trigonal C3Nb3SiTi (space group P3m1); MACE-MPA-0 (machine-learned potential); volume 12.4 Å³/atom